According to PBEsol on rescaled r²SCAN geometries, a freestanding (100) thin film (t = 0.83 nm) of IrSi (space group Pnma) (9 atomic planes, Si termination top and bottom, bulk-truncated d12(Si–Ir) = 1.00 Å, 300 K, I ∥ [001]) (remark: not checked against measurements) has a conductance per unit width in the ballistic limit of 6.35 G₀/nm, a ballistic conductance per unit area of 0.593 ×10¹⁵ S/m², a Sharvin conductance per unit area relative to the bulk value of 1.80 and a conductivity relative to bulk at the same constant relaxation time of 1.74.
At the RPBE on rescaled r²SCAN geometries level, a freestanding (110) thin film (t = 1.84 nm) of CuAl2 (space group I4/mcm) (17-layer slab, Al-terminated on both sides, outermost Al–Al interlayer spacing 1.35 Å before relaxation, transport along [1-1-1] at 300 K) (remark: not checked against measurements) shows a ballistic conductance per unit width at E − EF = -0.2 eV of 20.6 G₀/nm, a ballistic conductance per unit width at E − EF = -0.1 eV of 20.2 G₀/nm, a ballistic conductance per unit width at E − EF = +0.1 eV of 19.3 G₀/nm and a ballistic conductance per unit width at E − EF = +0.2 eV of 17.7 G₀/nm.
According to PBEsol on rescaled r²SCAN geometries, a free-standing 1.22 nm thick (100) film of PtAl (space group P213) (10 atomic layers, both faces Al/Pt-terminated and cut 0.92 Å above the next Al/Pt layer, 300 K, current along the more conductive in-plane <100> axis) (remark: not checked against measurements) has a conductance per unit width in the ballistic limit of 5.11 G₀/nm, a ballistic conductance per unit area of 0.326 ×10¹⁵ S/m², a Sharvin conductance per unit area relative to the bulk value of 1.56 and a conductivity relative to bulk at the same constant relaxation time of 1.46.
At the PBEsol on rescaled r²SCAN geometries level, a free-standing 0.71 nm thick (111) film of Al3Sc (space group Pm-3m) (3 atomic layers, with 3.5 H atoms/nm² adsorbed in an ordered layer on the top face, 300 K, current along [1-21]) (remark: not checked against measurements) shows a conductance per unit width in the ballistic limit of 3.17 G₀/nm, a ballistic conductance per unit area of 0.348 ×10¹⁵ S/m², a Sharvin conductance per unit area relative to the bulk value of 0.614, a conductivity relative to bulk at the same constant relaxation time of 0.331 and a ballistic conductance relative to the clean film along the same crystal direction of 1.05.
According to PBEsol + non-self-consistent spin-orbit coupling on rescaled r²SCAN geometries, a free-standing 1.36 nm thick (110) film of Ir (space group Fm-3m) (10 atomic layers, 300 K, current along [001]) (remark: not checked against measurements) has a conductance per unit width in the ballistic limit of 18.2 G₀/nm, a ballistic conductance per unit area of 1.04 ×10¹⁵ S/m², a Sharvin conductance per unit area relative to the bulk value of 0.533 and a conductivity relative to bulk at the same constant relaxation time of 0.238.
At the RPBE on rescaled r²SCAN geometries level, a freestanding (111) thin film (t = 0.78 nm) of RuAl (space group Pm-3m) (9-atomic-layer slab, Al termination on both surfaces, ordered N overlayer adsorbed on the upper one at a coverage of 6.5 atoms/nm², 300 K, current ∥ [1-21]) (remark: not checked against measurements) shows a ballistic conductance per unit width at E − EF = -0.2 eV of 5.85 G₀/nm, a ballistic conductance per unit width at E − EF = -0.1 eV of 5.01 G₀/nm, a ballistic conductance per unit width at E − EF = +0.1 eV of 3.95 G₀/nm and a ballistic conductance per unit width at E − EF = +0.2 eV of 4.26 G₀/nm.
At the DFT (r2SCAN) level, a freestanding (111) thin film (t = 1.15 nm) of Al (space group Fm-3m) (5-atomic-layer slab, ordered F adsorption on the top side at a coverage of 7.3 × 10¹⁴ atoms/cm², conduction along [1-21] at 300 K) (remark: not checked against measurements) shows a ballistic conductance per unit width at E − EF = -0.2 eV of 14.7 G₀/nm, a ballistic conductance per unit width at E − EF = -0.1 eV of 15.6 G₀/nm, a ballistic conductance per unit width at E − EF = +0.1 eV of 16.4 G₀/nm and a ballistic conductance per unit width at E − EF = +0.2 eV of 16.4 G₀/nm.
At the DFT (r2SCAN) level, a freestanding (111) thin film (t = 2.38 nm) of Au (space group Fm-3m) (10-atomic-layer film with current flowing along [1-21] at 300 K) (remark: not checked against measurements) shows a conductance per unit width in the ballistic limit of 25.8 G₀/nm, a ballistic conductance per unit area of 0.838 ×10¹⁵ S/m², a Sharvin conductance per unit area relative to the bulk value of 0.968 and a conductivity relative to bulk at the same constant relaxation time of 0.964.
At the RPBE on rescaled r²SCAN geometries level, a free-standing 0.68 nm thick (110) film of MoSi2 (space group I4/mmm) (3 atomic layers, with 5.6 F atoms/nm² adsorbed in an ordered layer on the top face, 300 K, current along [1-1-1]) (remark: not checked against measurements) shows a ballistic conductance per unit width at E − EF = -0.2 eV of 7.12 G₀/nm, a ballistic conductance per unit width at E − EF = -0.1 eV of 6.47 G₀/nm, a ballistic conductance per unit width at E − EF = +0.1 eV of 3.87 G₀/nm and a ballistic conductance per unit width at E − EF = +0.2 eV of 4.20 G₀/nm.
At the RPBE on rescaled r²SCAN geometries level, a freestanding (110) thin film (t = 0.75 nm) of CoSi2 (space group Fm-3m) (4-atomic-layer slab, ordered O adsorption on the top side at a coverage of 5 × 10¹⁴ atoms/cm², conduction along [001] at 300 K) (remark: not checked against measurements) shows a conductance per unit width in the ballistic limit of 5.08 G₀/nm, a ballistic conductance per unit area of 0.517 ×10¹⁵ S/m², a Sharvin conductance per unit area relative to the bulk value of 0.657, a conductivity relative to bulk at the same constant relaxation time of 0.307 and a ballistic conductance relative to the clean film along the same crystal direction of 0.796.
According to DFT-PBEsol, a freestanding (110) thin film (t = 0.69 nm) of Pt (space group Fm-3m) (5-atomic-layer film with current flowing along [1-10] at 300 K) (remark: not checked against measurements) has a conductance per unit width in the ballistic limit of 17.8 G₀/nm, a ballistic conductance per unit area of 1.99 ×10¹⁵ S/m², a Sharvin conductance per unit area relative to the bulk value of 0.931 and a conductivity relative to bulk at the same constant relaxation time of 0.831.
According to PBEsol + non-self-consistent spin-orbit coupling on rescaled r²SCAN geometries, a freestanding (100) thin film (t = 1.12 nm) of PtSi (space group Pnma) (16 atomic planes, Si termination top and bottom, bulk-truncated d12(Si–Pt) = 0.96 Å, 300 K, I ∥ [001]) (remark: not checked against measurements) has a conductance per unit width in the ballistic limit of 3.21 G₀/nm, a ballistic conductance per unit area of 0.222 ×10¹⁵ S/m², a Sharvin conductance per unit area relative to the bulk value of 0.571 and a conductivity relative to bulk at the same constant relaxation time of 0.336.
According to PBEsol on rescaled r²SCAN geometries, a freestanding (010) thin film (t = 1.17 nm) of NiSi (space group Pnma) (7-atomic-layer slab, ordered O adsorption on the top side at a coverage of 3.5 × 10¹⁴ atoms/cm², conduction along [100] at 300 K) (remark: not checked against measurements) has a ballistic conductance per unit width at E − EF = -0.2 eV of 6.08 G₀/nm, a ballistic conductance per unit width at E − EF = -0.1 eV of 6.92 G₀/nm, a ballistic conductance per unit width at E − EF = +0.1 eV of 7.55 G₀/nm and a ballistic conductance per unit width at E − EF = +0.2 eV of 7.86 G₀/nm.
At the DFT (r2SCAN) level, a freestanding (100) thin film (t = 0.63 nm) of Mo (space group Im-3m) (4-atomic-layer slab, ordered Cl adsorption on the top side at a coverage of 10.1 × 10¹⁴ atoms/cm², conduction along [011] at 300 K) (remark: not checked against measurements; the adsorbed atoms are so close that they probably repel and overlap) shows a conductance per unit width in the ballistic limit of 5.35 G₀/nm, a ballistic conductance per unit area of 0.657 ×10¹⁵ S/m², a Sharvin conductance per unit area relative to the bulk value of 0.571 and a conductivity relative to bulk at the same constant relaxation time of 0.343.
According to DFT (r2SCAN), a freestanding (001) thin film (t = 1.07 nm) of Al3Ti (space group I4/mmm) (D022 structure, 5 atomic layers, both faces Al-terminated, 300 K, current along [010]) (remark: not checked against measurements) has a ballistic conductance per unit width at E − EF = -0.2 eV of 5.54 G₀/nm, a ballistic conductance per unit width at E − EF = -0.1 eV of 5.69 G₀/nm, a ballistic conductance per unit width at E − EF = +0.1 eV of 4.93 G₀/nm and a ballistic conductance per unit width at E − EF = +0.2 eV of 4.75 G₀/nm.
At the PBEsol + non-self-consistent spin-orbit coupling on rescaled r²SCAN geometries level, a freestanding (110) thin film (t = 0.41 nm) of RuSi (space group Pm-3m) (2-atomic-layer film with current flowing along [1-10] at 300 K) (remark: not checked against measurements) shows a ballistic conductance per unit width at E − EF = -0.2 eV of 5.89 G₀/nm, a ballistic conductance per unit width at E − EF = -0.1 eV of 5.25 G₀/nm, a ballistic conductance per unit width at E − EF = +0.1 eV of 4.76 G₀/nm and a ballistic conductance per unit width at E − EF = +0.2 eV of 5.20 G₀/nm.
At the DFT (r2SCAN) level, a free-standing 0.68 nm thick (110) film of WSi2 (space group I4/mmm) (3 atomic layers, with 5.6 H atoms/nm² adsorbed in an ordered layer on the top face, 300 K, current along [1-1-1]) (remark: not checked against measurements) shows a ballistic conductance per unit width at E − EF = -0.2 eV of 6.61 G₀/nm, a ballistic conductance per unit width at E − EF = -0.1 eV of 6.59 G₀/nm, a ballistic conductance per unit width at E − EF = +0.1 eV of 4.00 G₀/nm and a ballistic conductance per unit width at E − EF = +0.2 eV of 3.66 G₀/nm.
At the PBEsol on rescaled r²SCAN geometries level, a free-standing 0.49 nm thick (110) film of ZrN (space group Fm-3m) (3 atomic layers, 300 K, current along [001]) (remark: not checked against measurements) shows a conductance per unit width in the ballistic limit of 3.83 G₀/nm, a ballistic conductance per unit area of 0.615 ×10¹⁵ S/m², a Sharvin conductance per unit area relative to the bulk value of 0.581, a conductivity relative to bulk at the same constant relaxation time of 0.264 and a majority-spin fraction of the ballistic conductance of 49 %.
According to RPBE on rescaled PBEsol geometries, a free-standing 2.97 nm thick (0001) film of Co (space group P63/mmc) (15 atomic layers, 300 K, current along [11-20]) (remark: not checked against measurements) has a conductance per unit width in the ballistic limit of 42.3 G₀/nm, a ballistic conductance per unit area of 1.08 ×10¹⁵ S/m², a Sharvin conductance per unit area relative to the bulk value of 1.01, a conductivity relative to bulk at the same constant relaxation time of 1.02 and a majority-spin fraction of the ballistic conductance of 46 %.
According to PBEsol on rescaled r²SCAN geometries, a freestanding (111) thin film (t = 1.86 nm) of Cu (space group Fm-3m) (9-atomic-layer slab, ordered H adsorption on the top side at a coverage of 9 × 10¹⁴ atoms/cm², conduction along [10-1] at 300 K) (remark: not checked against measurements) has a conductance per unit width in the ballistic limit of 19.4 G₀/nm, a ballistic conductance per unit area of 0.810 ×10¹⁵ S/m², a Sharvin conductance per unit area relative to the bulk value of 0.684, a conductivity relative to bulk at the same constant relaxation time of 0.509 and a ballistic conductance relative to the clean film along the same crystal direction of 0.677.
At the RPBE on rescaled PBEsol geometries level, a free-standing 2.96 nm thick (100) film of CoAl (space group Pm-3m) (21 atomic layers, both faces Al-terminated, 300 K, current along [010]) (remark: not checked against measurements) shows a conductance per unit width in the ballistic limit of 18.9 G₀/nm, a ballistic conductance per unit area of 0.486 ×10¹⁵ S/m², a Sharvin conductance per unit area relative to the bulk value of 1.04, a conductivity relative to bulk at the same constant relaxation time of 1.04 and a majority-spin fraction of the ballistic conductance of 64 %.
According to DFT (r2SCAN), a freestanding (110) thin film (t = 0.38 nm) of NiSi2 (space group Fm-3m) (2-atomic-layer film with current flowing along [001] at 300 K) (remark: not checked against measurements) has a ballistic conductance per unit width at E − EF = -0.2 eV of 2.48 G₀/nm, a ballistic conductance per unit width at E − EF = -0.1 eV of 2.58 G₀/nm, a ballistic conductance per unit width at E − EF = +0.1 eV of 3.92 G₀/nm and a ballistic conductance per unit width at E − EF = +0.2 eV of 4.48 G₀/nm.
According to RPBE on rescaled r²SCAN geometries, a free-standing 0.76 nm thick (10-10) film of TaN (space group P-6m2) (6 atomic layers, unlike faces with the top one Ta-terminated, 300 K, current along [1-210]) (remark: not checked against measurements) has a ballistic conductance per unit width at E − EF = -0.2 eV of 6.11 G₀/nm, a ballistic conductance per unit width at E − EF = -0.1 eV of 6.02 G₀/nm, a ballistic conductance per unit width at E − EF = +0.1 eV of 6.72 G₀/nm and a ballistic conductance per unit width at E − EF = +0.2 eV of 7.51 G₀/nm.
At the PBEsol on rescaled r²SCAN geometries level, a freestanding (001) thin film (t = 0.59 nm) of TaAs (space group I41md) (asymmetric slab of 4 atomic layers, Ta-terminated top surface, T = 300 K, transport along the lower-conductivity in-plane <100> direction) (remark: not checked against measurements) shows a conductance per unit width in the ballistic limit of 3.46 G₀/nm, a ballistic conductance per unit area of 0.460 ×10¹⁵ S/m², a Sharvin conductance per unit area relative to the bulk value of 11.4, a conductivity relative to bulk at the same constant relaxation time of 6.58 and a majority-spin fraction of the ballistic conductance of 60 %.